orthorhombic YIrAl (No. 62), (001)-oriented surface, top layer Y, then Ir / r²SCAN / work function φ: 3.0 eV
hexagonal PrErH₂Cl₄ (No. 187), H vacancy (V_H), Wyckoff position 1f (2/3, 1/3, 0.5), in equilibrium with the host's decomposition products / r2SCAN+rVV10 with HSE06 band edges (remark: further charges may be stable) / formation energy in the +1 charge state with the Fermi level at the valence band maximum: -2.79 eV / formation energy in the 0 charge state with the Fermi level at the valence band maximum: 0.64 eV / formation energy in the -1 charge state with the Fermi level at the valence band maximum: 5.45 eV
Ca2Hf7O16 (R-3), interstitial O, in the growth that favours it most / r2SCAN with HSE06 band edges / defect formation energy at mid-gap: -0.32 eV
wurtzite ZnO (P63mc), F on O's site next to Ga on Zn's site / r²SCAN / minimum energy found with respect to the nearest pair for charge +2 and defect–defect distance 3.23 Å: -0.45 eV / minimum energy found with respect to the nearest pair for charge +2 and defect–defect distance 3.79 Å: -0.50 eV / minimum energy found with respect to the nearest pair for charge +2 and defect–defect distance 4.57 Å: -0.54 eV